r2SCAN ΔSCF gives Zn on Ga's site next to interstitial Li in zinc-blende GaAs in F-43m (charge 0, atom: As with 3 Ga at 2.45 to 2.47 Å, 1 Li at 2.46 Å and 1 Zn at 2.50 Å, 2.5 Å from the defect) (remark: such values missed their lab check; one k-point can split like atoms by about 0.3 eV) a ΔBE(As 3d) vs. defect-free bulk of -0.14 eV, an As 3d initial-state CLS vs. defect-free bulk of -0.15 eV and a final-state term of the As 3d CLS (referenced to the defect-free bulk) of 0.01 eV.